Compound  Symmetry  System  Theory  Result
Ta-V compound Ta$_3$V  P2/m, monoclinic  -0.8% biaxial strain parallel to (001)  GGA-PBEsol  longest Ta bond length in the first coordination shell 3.341 Å; ε$_⊥$ (normal to the (001) plane) 0.924 %
Ti-Ta-Al compound TiTaAl$_2$  C2/m, monoclinic  under uniaxial strain of -1.5% in the [010] direction  r²SCAN  longest Ta bond length in the first coordination shell 2.882 Å
TaWMo$_2$S$_8$ (tantalum tungsten molybdenum sulfide)  Imm2, orthorhombic  +3.6% biaxial strain parallel to (010)  r2SCAN+D3(BJ)  longest Ta bond length in the first coordination shell 2.481 Å; ε$_⊥$ (normal to the (010) plane) -1.030 %
B-Ta$_2$O$_5$  -  -1.2% biaxial strain parallel to (001)  r²SCAN  longest Ta bond length in the first coordination shell 2.172 Å; ε$_⊥$ (normal to the (001) plane) 0.965 %
Ti-Ta-Al compound TiTaAl$_4$  Imma, orthorhombic  +0.8% biaxial strain parallel to (100)  GGA-PBEsol  longest Ta bond length in the first coordination shell 3.096 Å; ε$_⊥$ (normal to the (100) plane) -0.604 %
Ti-Ta-Co-Al compound TiTaCo$_3$Al$_3$  Pmm2, orthorhombic  at 4.5 GPa  GGA-PBEsol  longest Ta bond length in the first coordination shell 2.762 Å; (V − V$_0$)/V$_0$ -2.442 %
V$_2$HfTa$_2$C$_5$ (vanadium hafnium tantalum carbide)  Immm, orthorhombic  +1.6% biaxial strain parallel to (010)  r²SCAN  longest Ta bond length in the first coordination shell 2.314 Å; ε$_⊥$ (normal to the (010) plane) -0.658 %
Ta-Co-Al compound Ta$_3$Co$_8$Al  C2/m, monoclinic  at 1.5 GPa  GGA-PBE  longest Ta bond length in the first coordination shell 2.813 Å; (V − V$_0$)/V$_0$ -0.634 %
TaVWN$_3$ (tantalum vanadium tungsten nitride)  Amm2, orthorhombic  under uniaxial strain of -1.2% in the [001] direction  r²SCAN  longest Ta bond length in the first coordination shell 2.193 Å; mean strain normal to the load axis 0.258 %
TaSiCSn  Pmm2, orthorhombic  at 10 GPa  r²SCAN  longest Ta bond length in the first coordination shell 2.988 Å; (V − V$_0$)/V$_0$ -6.699 %
LaYTa$_2$O$_8$ (lanthanum yttrium tantalum oxide)  P2, monoclinic  -2% biaxial strain parallel to (010)  GGA-PBEsol  longest Ta bond length in the first coordination shell 2.190 Å; ε$_⊥$ (normal to the (010) plane) 2.121 %
Ta$_2$Nb$_2$Si$_3$Ge  Pm, monoclinic  -1.5% biaxial strain parallel to (001)  GGA-PBEsol  longest Ta bond length in the first coordination shell 3.180 Å; ε$_⊥$ (normal to the (001) plane) 1.635 %
orthorhombic NaTaO3  Pnma  +1% uniaxial strain along [001]  GGA-PBE  longest Ta bond length in the first coordination shell 2.002 Å; mean strain normal to the load axis -0.162 %
Hf-Ta compound HfTa$_3$  Cmmm, orthorhombic  under uniaxial strain of +3% in the [001] direction  GGA-PBEsol  longest Ta bond length in the first coordination shell 3.470 Å; mean strain normal to the load axis -0.952 %
HfZr$_2$Ta$_3$N$_6$ (hafnium zirconium tantalum nitride)  Pmm2, orthorhombic  +0.5% biaxial strain parallel to (010)  GGA-PBE  longest Ta bond length in the first coordination shell 2.302 Å; ε$_⊥$ (normal to the (010) plane) -0.213 %
TiTaSi$_4$ (titanium tantalum silicide)  F222, orthorhombic  -  r²SCAN  longest Ta bond length in the first coordination shell 2.820 Å
ZrTa2Nb3N6  C2/m  at 12 GPa  GGA-PBE  longest Ta bond length in the first coordination shell 2.176 Å; (V − V$_0$)/V$_0$ -3.783 %
TaRuO$_4$ (tantalum ruthenium oxide)  P2$_1$/c, monoclinic  under uniaxial strain of +1.2% in the [001] direction  GGA-PBEsol  longest Ta bond length in the first coordination shell 2.024 Å; mean strain normal to the load axis -0.428 %
Ta-W compound TaW$_2$  Fmmm, orthorhombic  under uniaxial strain of +1.5% in the [010] direction  GGA-PBE  longest Ta bond length in the first coordination shell 2.823 Å; mean strain normal to the load axis -0.466 %
HfTa$_2$C$_3$ (hafnium tantalum carbide)  Immm, orthorhombic  -0.5% biaxial strain parallel to (001)  LDA  longest Ta bond length in the first coordination shell 2.220 Å; ε$_⊥$ (normal to the (001) plane) 0.281 %
TaNb$_3$AsP$_3$  Pmm2, orthorhombic  -  GGA-PBEsol  longest Ta bond length in the first coordination shell 2.539 Å
Sc-Ta-Al compound ScTaAl$_2$  Pmn2$_1$, orthorhombic  +1% biaxial strain parallel to (001)  GGA-PBEsol  longest Ta bond length in the first coordination shell 2.959 Å; ε$_⊥$ (normal to the (001) plane) -0.983 %
TaW$_3$Si$_3$Ge  Pmm2, orthorhombic  -2.4% biaxial strain parallel to (100)  GGA-PBEsol  longest Ta bond length in the first coordination shell 2.918 Å; ε$_⊥$ (normal to the (100) plane) 2.768 %
LaTaO4  Cmc21  -  GGA-PBE  longest Ta bond length in the first coordination shell 2.095 Å
VTaO$_4$ (vanadium tantalum oxide)  Cmmm, orthorhombic  at 20 GPa  GGA-PBEsol  longest Ta bond length in the first coordination shell 1.973 Å; (V − V$_0$)/V$_0$ -7.135 %
LaPb$_2$TaO$_6$ (lanthanum lead tantalum oxide)  C2/m, monoclinic  +1.2% biaxial strain parallel to (001)  r²SCAN  longest Ta bond length in the first coordination shell 2.025 Å; ε$_⊥$ (normal to the (001) plane) -1.846 %
HfTa$_3$C$_4$ (hafnium tantalum carbide)  C2/m, monoclinic  +1% biaxial strain parallel to (100)  r²SCAN  longest Ta bond length in the first coordination shell 2.268 Å; ε$_⊥$ (normal to the (100) plane) -0.627 %
TaSbO$_5$  Pm, monoclinic  -4.5% biaxial strain parallel to (001)  GGA-PBEsol  longest Ta bond length in the first coordination shell 2.197 Å; ε$_⊥$ (normal to the (001) plane) 0.324 %
Ta2W3  Fmmm  +2.4% biaxial strain in the (010) plane  GGA-PBEsol  longest Ta bond length in the first coordination shell 2.844 Å; ε$_⊥$ (normal to the (010) plane) -2.522 %
Ti-Ta-Co-Al compound TiTaCoAl$_3$  Amm2, orthorhombic  +1.5% biaxial strain parallel to (010)  r²SCAN  longest Ta bond length in the first coordination shell 3.030 Å; ε$_⊥$ (normal to the (010) plane) -1.446 %
TaNb$_2$AsO$_{10}$  Pm, monoclinic  at 16 GPa  r²SCAN  longest Ta bond length in the first coordination shell 2.158 Å; (V − V$_0$)/V$_0$ -7.373 %
Ta$_3$Nb$_4$N$_7$ (tantalum niobium nitride)  C2/m, monoclinic  at 1.5 GPa  GGA-PBEsol  longest Ta bond length in the first coordination shell 2.177 Å; (V − V$_0$)/V$_0$ -0.434 %